formula & space group & system & method & energy given off on taking up O2 [eV per molecule] & mass that the first step takes up as O2 [%] \\
\hline
TaNi$_{13}$Pd$_{2}$Al$_{4}$ intermetallic & P4/m, #83 & species: O2 & r2SCAN & 8.77 & 1.9 \\
TiW$_{3}$C$_{4}$ (titanium tungsten carbide) & R3m, #160 & species: O2 & r2SCAN & 7.89 & 4.9 \\
B1 N1 Ti2 & P6$_{3}$/mmc, #194 & species: O2 & r2SCAN & 10.48 & 4.0 \\
CoPdPt$_{2}$ intermetallic & R$\bar{3}$m, #166 & species: O2 & r2SCAN & 4.22 & 2.4 \\
Tb3Pd3Ga8 & Immm & species: O2 & r2SCAN & 10.38 & 0.8 \\
YOsIr intermetallic & Imma, #74 & species: O2 & r2SCAN & 11.50 & 2.5 \\
NaY11Zr3TcO24 & P1 & species: O2 & r2SCAN & 4.40 & 1.8 \\
Ag1 As1 Br5 Ca2 Y1 & P$\bar{3}$m1, #164 & species: O2 & r2SCAN+rVV10 & 9.04 & 2.1 \\
Ni₃AuN & Pm3̄m & species: O2 & r2SCAN & 4.52 & 12.4 \\
TaW$_{2}$Mo intermetallic & P1, #1 & species: O2 & r2SCAN & 8.35 & 1.6 \\